{"compound": "Si", "system": "substitutional cobalt (Co_{Si}), charge 0, spin 1/2, about C3v symmetry, nucleus: Si with 4 Si at 2.36 to 2.38 Å, 5.92 Å from the atom with the most spin, mean of 6 alike", "method": "HSE06", "remark": "not fully relaxed; may be spin-contaminated; the isotropic part lacks core polarization", "smallest-magnitude principal value of the ²⁹Si hyperfine tensor [MHz]": 1.49, "²⁹Si principal hyperfine coupling constant (intermediate in magnitude) [MHz]": 1.67, "largest-magnitude principal component of A(²⁹Si) [MHz]": 9.96}
{"compound": "beta-Si3N4", "space_group": "P63/m", "system": "Al on Si's site, charge 0, spin 1/2, about Cs symmetry, nucleus: Si with 4 N at 1.72 to 1.77 Å, 1.77 Å from the atom with the most spin, mean of 2 alike", "method": "HSE06", "remark": "the isotropic part lacks core polarization", "smallest-magnitude principal value of the ²⁹Si hyperfine tensor [MHz]": 24.7, "²⁹Si principal hyperfine coupling constant (intermediate in magnitude) [MHz]": 24.8, "largest-magnitude principal component of A(²⁹Si) [MHz]": 25.4}
{"compound": "α-quartz SiO2", "space_group": "P3221", "system": "As on Si's site next to C on Si's site, charge 0, spin 1/2, about C1 symmetry, nucleus: Si with 4 O at 1.61 to 1.62 Å, 3.18 Å from the atom with the most spin", "method": "HSE06", "remark": "this charge is never the stable one; the isotropic part lacks core polarization", "smallest-magnitude principal value of the ²⁹Si hyperfine tensor [MHz]": -1.14, "²⁹Si principal hyperfine coupling constant (intermediate in magnitude) [MHz]": -1.39, "largest-magnitude principal component of A(²⁹Si) [MHz]": -7.12}
{"compound": "4H-SiC", "space_group": "P63mc", "system": "Cr on Si's site, 4H polytype, charge 0, spin 1, on the quasi-cubic site of Si, about C3v symmetry, nucleus: Si with 4 C at 1.88 to 1.90 Å, 3.12 Å from the atom with the most spin, mean of 3 alike", "method": "HSE06", "remark": "the isotropic part lacks core polarization", "smallest-magnitude principal value of the ²⁹Si hyperfine tensor [MHz]": -11.8, "²⁹Si principal hyperfine coupling constant (intermediate in magnitude) [MHz]": -12.0, "largest-magnitude principal component of A(²⁹Si) [MHz]": -15.3}